First-principles data

Within DFT-HSE06, Mg2Sn2GeO8 in C2 is found to have an enthalpy of mixing ΔH_mix from the C2/m end members Mg2Ge3O8 and Mg2Sn3O8 of 18.66 meV/atom.

monoclinic Mg2SnGe2O8 in C2/m was studied in MACE-MPA-0+D3(BJ) (machine-learned potential) (remark: doubtful: the cell and its end members may not have kept one structure), where its enthalpy of mixing ΔH_mix from the C2/m end members Mg2Ge3O8 and Mg2Sn3O8 equals 23.18 meV/atom.